| crystal | symmetry | case | theory | remark | result |
|---|---|---|---|---|---|
| AlGa3N3P | Cm | - | optB88-vdW | doubtful: it includes the strain energy of another functional's geometry | formation energy -0.6 eV per atom |
| SnTaS3Se | P3m1 | - | RPA@r2SCAN | - | formation energy -0.8 eV per atom |
| LuTlSSe | P-6m2 | - | DFT-PBEsol | - | elastic constant C13 31.79 GPa; elastic constant C33 94.28 GPa; elastic constant C44 27.51 GPa; Poisson's ratio (Hill average) 0.263; longitudinal speed of sound in a polycrystal 3.282 km/s; transverse speed of sound in a polycrystal 1.861 km/s |
| RuNi2Cu | P-6m2 | uniaxial strain ε = -2.25% along [1-100] | OFR2 | - | density of states within about 0.2 eV of the Fermi level 1.077 states/eV per atom; mean Fermi velocity 3.188 10⁵ m/s |
| TiN (titanium nitride) | R3m | - | optB88-vdW | - | density of states within about 0.2 eV of the Fermi level 0.224 states/eV per atom; mean Fermi velocity 2.563 10⁵ m/s |
| Sr3PbSe4 | P4/mmm | ε_biax = -1% in the (001) plane | DFT (r2SCAN) | - | strain normal to the (001) plane 0.286 % |
| Zn2AlNO2 | Cmc21 | - | DFT-PBEsol | - | hole mass (harmonic mean over directions) 0.976 m_e; shear modulus (Hill average) 61.66 GPa; Young's modulus (Hill average) 163.7 GPa; Poisson's ratio (Hill average) 0.327; longitudinal speed of sound in a polycrystal 6.928 km/s |
| Ba2CdTe2F2 | P-4m2 | - | DFT (LDA) | - | volume 26 Å³ per atom |